With r2SCAN+rVV10, an upper bound, we obtain for Ca3Ga4O9 [Cmm2] a ferroelectric switching barrier of 254.4 meV per atom.
Calculations on spinel GeMg₂O₄ with HSE06 hybrid DFT yield a high-frequency dielectric constant of 3.09, a lowest zone-center optical phonon frequency of 211 cm^-1 and a highest optical phonon frequency for q → 0 including the nonanalytic term of 814 cm^-1.